Simulation summary

crystal  system  method  remark  result
Sc adatom on the Al/Sc-terminated L1_2-Al3Sc(100) surface  unreconstructed surface, lowest-energy termination  DFT (PBEsol)  the same calculation in r2SCAN missed its lab check on pure metals' adatoms; uses lower magnetic states in which it wasn't relaxed  migration barrier 0.35 eV; activation energy for diffusion (formation + migration), stoichiometric crystal at 300 °C 2.97 eV
redox pair [NiCl2(H2O)4]⁺/[NiCl2(H2O)4]⁰ (aqueous, n = 1)  -  ωB97M-V/C-PCM//B3LYP-D4 with no outer waters and a literature proton hydration energy  the same calculation in ωB97M-V/SMD missed its lab check; spin-contaminated  standard reduction potential vs. SHE 2.57 V
silanol-terminated SiO2 (α-cristobalite, (101) face) with 4.9 single ≡Si–OH sites per nm²  Hf atom (in Cl3H2HfO2Y; bonded to O and 3 Cl) of the adsorbed product of the step Y-O-H* + HfCl4 → Y-O-HfCl3* + HCl (earlier: YCp3 binds at O-H and loses Cp as CpH, then H2O replaces the grafted group's Cp with OH, releasing CpH (twice)), coverage 0.61 × 10¹⁴ cm⁻²  r2SCAN+rVV10  one OH had gained or lost an atom beforehand, which the equation doesn't show; the product may have lower forms  d_Hf-O 1.83 angstrom; shortest Hf–Cl bond length 2.33 angstrom; longest Hf-Cl bond distance 2.37 angstrom; height above the topmost non-hydrogen atom of the adsorbate-free surface 3.0 angstrom
borosilicate glass with four B to 15 Si (modelled as Si30B8O72)  reaction Si-O + HF → Si-F + H-O of one molecule with one Si-O bond, lowest found in a search over such bonds  PBE0-D3(BJ) on r2SCAN+rVV10 geometries  barely checked against measurements; the glass is a bond-switching model; probably about 0.2 eV too low, to judge by coupled cluster on molecules  transition state energy E_TS (referenced to the free gas and pristine glass) 0.70 eV
gas-phase dissociative ionization e⁻ + HfCl3(acac) → HfCl3⁺ + acac + 2 e⁻  acac: acetylacetonato  ωB97M-V//ωB97X-D3(BJ)  not checked against measurements  0 K thermochemical limit for the reaction 13.37 eV
(110)-twinned MnP-type NiSi with Si replaced by Ti at the twin boundary  solute concentration per unit boundary area: 2.94 nm⁻²  DFT (r2SCAN)  -  shortest Ti-Ni contact 2.43 angstrom; shortest Ti-Si contact 2.51 angstrom; QTAIM (Bader) atomic charge of the Ti solute 1.42 e; extra boundary-normal displacement of the grains compared with the clean boundary (positive = expansion) 0.08 angstrom
amorphous InGaZnO4  O atom (bonded to 3 In; 2.58 Å from the defect) at an O vacancy holding one H (charge -1; as H on metal; the missing O was bonded to 1 In, 1 Ga and 1 Zn; nearest metals Ga at 1.4 Å, In at 1.7 Å, Zn at 2.2 Å, Zn at 3.3 Å and In at 3.5 Å)  DFT (r2SCAN)  such values missed their lab check; a learned potential made the glass; metals trap two of the electrons, and in HSE06 such forms are almost never as stable as charge +1  ¹⁷O QCC (C_Q) 5.33 MHz; asymmetry parameter η of the electric field gradient tensor 0.50
4H-SiC(000-1) with bilayer-height steps and H termination away from the reaction site  reaction N2(g) → N2* (addition to dangling bonds; one N atom bonds to each site) at an atom of a step's edge and a top atom bonded to it (bare Si and bare C), in-plane supercell area 2.62 nm²  rev-vdW-DF2//r2SCAN+rVV10  not checked against measurements  E_ads of the unreacted molecule (negative = bound) -0.15 eV; E_rxn (product vs. separated reactants) 0.77 eV
bare (110)-oriented molybdenum surface  surface Mo atom (bonded to H and 10 Mo; level with the adsorbate-free surface's top heavy atom; one of 2 alike) beside the adsorbed product of the step SiH4 → SiH3* + H*, coverage 0.89 × 10¹⁴ cm⁻²  r2SCAN+rVV10  the product may have lower forms  d_Mo-H 2.04 angstrom; shortest Mo–Mo bond 2.67 angstrom; longest Mo–Mo bond length 3.15 angstrom
clean a-HfO2 surface  reaction MoCl5 → MoCl4* + Cl* at a full inhibitor layer of butanethiol (bound by BuSH → C4H9S* + H*; 0.8 per nm²), at a gas pressure of 10 Pa, in a 1.19 nm² simulation cell  transition-state theory on optB88-vdW//r2SCAN+rVV10  not checked against measurements; from a constrained structure, not a true saddle; its electronic state is in doubt; one patch of a glass that a learned potential made; with estimated vibrations  Arrhenius activation energy E_a with the adsorbed state as initial state, T = 400 °C 0.72 eV; log k (base 10, k in s⁻¹) for the surface reaction from the adsorbed state at 400 °C 7.8; log10 of the reverse rate constant in s⁻¹ at 400 °C 5.8; log10 of the forward rate per site in s⁻¹ at 400 °C, ignoring the reverse reaction 4.1
free pair of neutral zinc and zirconium atoms  lowest electronic state found, interaction energy divided by the bare nuclear Coulomb repulsion  scalar-relativistic r2SCAN  not checked against measurements; r2SCAN's free Zr atom has a configuration that isn't the lowest in CCSD(T)  ratio of the interatomic potential to the unscreened nuclear Coulomb repulsion at 1 Å 0.00744; ratio of the interatomic potential to the unscreened nuclear Coulomb repulsion at 1.1 Å 0.00530; ratio of the interatomic potential to the unscreened nuclear Coulomb repulsion at 1.2 Å 0.00379; ratio of the interatomic potential to the unscreened nuclear Coulomb repulsion at 1.3 Å 0.00272; ratio of the interatomic potential to the unscreened nuclear Coulomb repulsion at 1.4 Å 0.00196; ratio of the interatomic potential to the unscreened nuclear Coulomb repulsion at 1.5 Å 0.00142
bare (0001)-oriented ruthenium surface  ordered monolayer of the phosphonic acid C10H6F17O3P (R-PO(OH)2 → RPO3* + H2, R = 1H,1H,2H,2H-perfluorodecyl), 2.65 molecules/nm², 1 per cell  rev-vdW-DF2  -  no. of gauche bonds in tails 0 per cell; avg. no. of bonds to substrate 3 per molecule; average O–Ru bond length (molecule–surface) 2.06 angstrom
β-Si3N4(0001) (6.0 NH2/nm², 6.0 NH/nm²) after uptake of 2.7 HCl/nm²  1.50 nm² slab cell  r2SCAN+rVV10  -  vacuum-level shift ΔE_vac from the unmodified surface, with the slab-interior potential as reference 1.30 eV
gas-phase dissociative ionization e⁻ + GeMe2(iPr) → GeMe2 + iPr⁺ + 2 e⁻  -  r2SCAN-D4//ωB97X-D3(BJ)  not checked against measurements; a structure keeps a stray imaginary mode  0 K thermochemical limit for the reaction 9.14 eV
reaction AlH2(Me-amd)* → AlH(Me-amd)* + H* on Al-terminated θ-CuAl2(001)  Me-amd: N,N'-dimethylacetamidinate  rev-vdW-DF2  this method puts whole depositions too far uphill  reaction energy with each species adsorbed separately 0.30 eV
layered hexagonal (held flat) GaN with Zn on 8.33% of the cation sites and Ta on 4.17% of the cation sites  stress-free, one quasi-random Ga42Zn4Ta2N48 cell  DFT (r2SCAN)  not checked against measurements  lattice parameter a 3.317 angstrom; c 4.767 angstrom